DFT results

PBEsol run on Si: silicon with 1 B and 2 P added, and 2 Si removed, in charge state +1, structure 822b4d finished: E − E_start = -0.40 eV